[MACE-MPA-0 (machine-learned potential)] HfSr2Te4 (Pbam, no. 55), neutral interstitial oxygen atom (O(i)), 28 atoms per supercell, pure elements as reference: formation energy = -2.5 eV
[HSE] Hf3In2PdPt2Zn (Amm2, no. 38): density of states within about 0.2 eV of the Fermi level = 0.202 states/eV per atom
[r2SCAN+rVV10] Mo3Se6TaTe2 (P3m1, no. 156), substitutional antimony impurity at the molybdenum site (Sb(Mo)) (site 2 of 3), substitution level 1/9: lattice constant a = 3.460 Å, lattice constant c = 26.40 Å, mean distance from the doped site to its 6 nearest neighbours = 2.754 Å, change in volume per atom = 2.796 %
[HSE] Ir4NiRh4, (110) slab, thickness t ≈ 11 Å (ordered-cell indices), Zn substitution at the outermost Ir sites: work function = 4.9 eV
[r²SCAN] ilmenite-type CoMnO3, substitutional iron impurity at the manganese site (Fe(Mn)), substitution level 1/8: lattice constant a = 4.915 Å, lattice constant c = 13.62 Å, mean distance from the doped site to its 6 nearest neighbours = 1.993 Å, change in volume per atom = 0.322 %
[MACE-MPA-0 (machine-learned potential)] O9Te4 (R-3, no. 148), substitutional palladium impurity at the tellurium site (Pd(Te)) (6-fold site), substitution level 1/8 (remark: doubtful: it includes the strain energy of another functional's geometry): substitution energy = 4.4 eV
[r²SCAN] Ag6CsRbTe4 (C2/m, no. 12): hole mass (harmonic mean over directions) = 0.546 m_e, shear modulus (Hill average) = 6.84 GPa, Young's modulus (Hill average) = 17.26 GPa, energy of mixing from RbAg3Te2 and CsAg3Te2 in the P-3m1 structure = 1.010 meV/atom, Poisson's ratio (Hill average) = 0.262, longitudinal speed of sound in a polycrystal = 2.055 km/s
[evGW0@r2SCAN] Ba3SiO5 (P-43m): theoretical widest gap near the Fermi level = 4.446 eV, theoretical gap between filled and empty levels = 4.446 eV
[GGA-PBEsol] Nb5Ni (Cmmm, no. 65): density of states within about 0.2 eV of the Fermi level = 0.990 states/eV per atom, shear modulus (Hill average) = 58.40 GPa, Young's modulus (Hill average) = 158.8 GPa, Poisson's ratio (Hill average) = 0.360, longitudinal speed of sound in a polycrystal = 5.488 km/s, transverse speed of sound in a polycrystal = 2.567 km/s
[HSE12] AsF6K (C2/m, no. 12), (001) surface, 8.4 Å thick film: theoretical band gap = 9.3 eV
[r²SCAN] MoPt2-type Pt2W, substitutional indium impurity at the platinum site (In(Pt)), dopant: In, 25%: density of states within about 0.4 eV of the Fermi level = 0.607 states/eV per atom
[GGA-PBEsol] CoCuTi6 (I4/mmm, no. 139), (100) surface, 6.3 Å thick film: density of states within about 0.2 eV of the Fermi level = 1.411 states/eV per atom
[GGA-PBEsol] Al3InP4 (Pmm2, no. 25): elastic Debye temperature = 439.6 K
[MACE-MPA-0 (machine-learned potential)] layered perovskite O4RuSr2 (I4/mmm, no. 139), substitutional scandium impurity at the strontium site (Sc(Sr)), substitution level 1/10: substitution energy = -0.6 eV
[GGA-PBEsol] Co3Ir3W2 (P-6m2, no. 187), neutral tungsten-site vacancy (V(W)) (site 1 of 2), supercell size: 24 atoms: mean outward shift of the defect site's first shell of neighbours = -0.002 Å, largest shift of a host atom = 0.050 Å
[HSE] La2Pd4As3P (P-4m2): density of states within about 0.4 eV of the Fermi level = 0.273 states/eV per atom
[optB88-vdW] NiSi8Ti4Zr3 (Pm, no. 6): density of states within about 0.4 eV of the Fermi level = 0.498 states/eV per atom
[HSE] I4Ra (P-1, no. 2), (100) surface, 17.4 Å thick film: theoretical band gap = 2.5 eV
[GGA-PBEsol] F6NaRb2Ru (Fm-3m, no. 225): volume = 15 Å³/atom
[r²SCAN] Cu5Pt7 (P4mm, no. 99), substitutional nickel impurity at the platinum site (Ni(Pt)) (site 4 of 7), dopant: Ni, 7.14%: density of states within about 0.4 eV of the Fermi level = 0.904 states/eV per atom, spin polarisation near the Fermi level = -13.50 %, net spin moment of the cell = 2.926 μB, largest spin moment on one atom = 0.987 μB
[MACE-MPA-0 (machine-learned potential)] Ag2Al2STe3 (C2, no. 5): elastic Debye temperature = 184.1 K
[HSE] MoPt5Cu4 (P4/mmm), (110) surface, 3.9 Å film: theoretical band gap = 0.0 eV
[AM05] CdHgSe4Zn2 (Pmm2, no. 25), neutral cadmium-site vacancy (V(Cd)), 32 atoms per supercell, pure elements as reference (remark: doubtful: it includes the strain energy of another functional's geometry): formation energy = 3.0 eV
[r²SCAN] Cu3S3TaTe (R3m, no. 160), substitutional zinc impurity at the copper site (Zn(Cu)), substitution level 1/12: lattice constant a = 8.068 Å, lattice constant c = 9.407 Å, mean distance from the doped site to its 6 nearest neighbours = 2.612 Å, change in volume per atom = 0.451 %